Computed values

crystal & space group & system & theory & remark & result \\
\hline
WPd$_{2}$Pt$_{6}$ & Immm & - & GGA-PBEsol & - & ΔH$_{f}$ -0.21 eV/atom \\
SnS$_{2}$ & R-3m & 2D sheet, 3 layers thick & HSE06+D3 & - & avg. NN distance r$_{NN}$ 2.558 angstrom; vertical height h between the lowest and highest atoms 15.19 angstrom; average interlayer spacing 6.140 angstrom \\
HfPt$_{2}$Cu & I4/mmm & - & MS-B86bl & - & calculated band gap E$_{g}$ 0.00 eV \\
ScClI$_{2}$ & C2/m & - & BEEF-vdW & - & hole effective mass (harmonic mean over directions) 0.856 mₑ \\
SmAgPb & P6$_{3}$mc & - & GGA-PBEsol & - & a-axis lattice constant 4.892 angstrom; cell length c 7.371 angstrom; mass per unit volume 10.12 g/cm³; avg. NN distance r$_{NN}$ 2.983 angstrom; minimum interatomic distance 2.860 angstrom \\
Cd$_{4}$SSe$_{2}$Te & Pma2 & neutral Te-on-Se antisite (site 1 of 2), 32-site supercell, all Δμ = 0 relative to the elemental phases & r²SCAN & - & ΔE$_{f}$ 0.51 eV \\
MgTi$_{2}$Ga$_{2}$(100) surface & P4/mbm & film 10.4 angstroms in thickness & r²SCAN+rVV10 & - & electron work function 3.83 eV \\
LaMoO4 & I41/amd & - & AM05 & - & max. atomic spin moment m$_{s}$ 0.652 μ_B \\
SrTiPt2Al & I-4m2 & Sn substituting for Al, 1 in 5 & GGA-PBEsol & - & substitution energy E$_{sub}$ 0.42 eV \\
BaSr$_{2}$Sc$_{2}$O$_{6}$(101) surface & I4/mmm & film 4.0 angstroms in thickness & r²SCAN+D3(BJ)-ATM & - & surface energy per unit area 0.90 J m-2 \\
Ba$_{2}$Pt$_{3}$PdZn$_{4}$ & P-4m2 & neutral Zn monovacancy (site 3 of 3), 30-site supercell, all Δμ = 0 relative to the elemental phases & r²SCAN & - & ΔE$_{f}$ 1.21 eV \\
Nb$_{3}$Cr(110) surface & Fm-3m & film 6.7 angstroms in thickness & r²SCAN+SOC & doubtful & mean density of states in a window of roughly ±0.2 eV centred on E$_{F}$ 1.281 states/eV per atom \\
InGa$_{4}$AlSb$_{6}$ & Cm & - & r²SCAN+D4 & - & hole effective mass (harmonic mean over directions) 0.106 mₑ \\
BaScSi & P4/nmm & Al-for-Si substitution, 1/8 substitution & GGA-PBEsol & - & mean density of states in a window of roughly ±0.4 eV centred on E$_{F}$ 0.799 states/eV per atom \\
WMo$_{5}$N$_{6}$ & R32 & Sb-for-Mo substitution (site 1 of 3), 1/20 substitution & r²SCAN & - & substitution energy E$_{sub}$ 3.91 eV \\
MnAu$_{2}$Zn & - & (110) slab, ~9 Å thick & GGA-PBEsol & - & a-axis lattice constant 4.433 angstrom; b-axis length 6.269 angstrom; avg. NN distance r$_{NN}$ 2.690 angstrom; vertical height h between the lowest and highest atoms 6.648 angstrom \\